Computed values

compound; space group; functional; remark; formation energy from the elements [eV per atom]
Sb₂BiPTe₂Se₄; Cm, No. 8; DFT (PBEsol); doubtful: it includes the strain energy of another functional's geometry; -0.14
BaAlGaSe₄; Ama2, No. 40; r2SCAN+D4; doubtful: it includes the strain energy of another functional's geometry; -1.40
AgPbP; R3m, No. 160; DFT-LDA; -; 0.37
Ti₃Bi; P6₃/mmc, No. 194; PET-MAD-S 1.6 (machine-learned potential); -; -0.18